{"formula": "KIBr₂", "sg": "R3̄m, No. 166", "case": "v_K[0], 28-atom cell", "xc": "LDA", "remark": "doubtful", "total magnetization of the cell [Bohr magnetons]": 0.000, "highest spin moment of any atom [Bohr magnetons]": 0.000}
{"formula": "orthorhombic KNbO₃", "case": "Ru_Nb, 1 in 8", "xc": "r²SCAN", "total magnetization of the cell [Bohr magnetons]": 3}